Simulation summary

the gas-phase reaction V(O)Me3 → V(O)Me2 + Me; a collision-limit estimate on ωB97M(2)//PBE0-D3(BJ) (remark: not checked against measurements); upper-limit estimate of log10(k∞ / s⁻¹) at T = 200 °C -10.2; upper-limit estimate of log10(k∞ / s⁻¹) at T = 300 °C -5.2; upper-limit estimate of log10(k∞ / s⁻¹) at T = 400 °C -1.7